Crystal; System; Functional; Ge–F bond distance [Å]; d(Ge–OH) [Å]; Bond length R(Ge–OH₂) [Å]
[GeF2(OH)2(H2O)2] in aqueous solution; octahedrally coordinated, singlet spin state; B3LYP-D4/C-PCM with no outer waters; 1.814; 1.814; 2.103